Within r2SCAN, Y3CoIn3Ge2 [#189] is found to have a density of states at the Fermi level of 0.24 per eV per atom. Ag2Au7Ga2 [#71] was studied in r2SCAN, where its density of states at the Fermi level equals 0.26 per eV per atom. YHfCu2 [#123] was studied in r2SCAN, where its density of states at the Fermi level equals 0.79 per eV per atom. Within r2SCAN, TiCr2P3 [#6] is found to have a density of states at the Fermi level of 0.49 per eV per atom.